[r2SCAN meta-GGA] Ni2GaSi (space group P4/mmm), (110) surface, 3.9 Å film: surface energy = 1.16 J m⁻²
[DFT (PBEsol)] Ta3V(110) slab (space group Fm-3m, cubic), t_film = 6.8 Å: surface energy = 2.57 J m⁻²
[DFT (PBEsol)] Ti2Se(100) slab (space group C2/m, monoclinic), t_film = 20.6 Å: surface energy = 1.06 J m⁻²
[HSE06 hybrid DFT] AlSb(100) slab (space group P4_2/mnm, tetragonal), t_film = 18.7 Å (remark: doubtful: it includes the strain energy of another functional's geometry): surface energy = 0.50 J m⁻²
[HSE12] Ru4Rh3 (space group P63/m), (0001) surface, 4.3 Å film (remark: doubtful: it includes the strain energy of another functional's geometry): surface energy = 2.57 J m⁻²
[r2SCAN meta-GGA] SrGeSe3 (space group C2/m), (001) surface, 9.4 Å film: surface energy = 0.20 J m⁻²
[DFT-LDA] NiHfAs2(100) slab (space group P4/nmm, tetragonal), t_film = 5.7 Å: surface energy = 1.59 J m⁻²
[DFT (PBEsol)] Pd4Ni2Ge2Si(010) slab (space group Amm2, orthorhombic), t_film = 16.3 Å: surface energy = 1.80 J m⁻²